Formula; System; Theory; Minimum F-W distance between adsorbate F and surface W [angstrom]
F adatom on clean W(110); surface coverage 0.88 /nm²; RPBE; 2.17